Calculated properties

Task: estimate the PW6B95-D3(BJ)//ωB97X-D3(BJ) result for the reactant complex of the gas-phase ligand exchange Ir(EtCp)(CO)2 + AlCl3 → IrCl(CO)2 + Al(EtCp)Cl2 (multiplicity: singlet) (remark: not checked against measurements).
Answer: enthalpy change from the free reactants at 298 K -133.8 kJ mol⁻¹

Task: estimate the ωB97M-V//ωB97X-D3(BJ) (ωB97X-V for some structures) result for the reactant complex of the gas-phase ligand exchange Mo(N(CH3)2)4 + Al(CH3)3 → Mo(N(CH3)2)3(CH3) + Al(N(CH3)2)(CH3)2 (multiplicity: singlet) (remark: not checked against measurements; spin-contaminated).
Answer: enthalpy change from the free reactants at 298 K -101.9 kJ mol⁻¹